First-principles data

crystal	case	functional	remark	result
an isolated pair of neutral Ge and Hg atoms	lowest electronic state found, relative to the separate atoms	scalar-relativistic r2SCAN	not checked against measurements	interaction energy (2.4 Å apart) -0.628 eV
amorphous phase of In-Ga-Zn-O with 4:2:3 cation stoichiometry	O atom (bonded to 2 In and 1 Ga at 1.88 to 2.22 Å), melt-quench model no. 5, without defects	r2SCAN with semicore states	such values missed their lab check; a learned potential made the glass	quadrupole coupling C_Q of ¹⁷O 5.20 MHz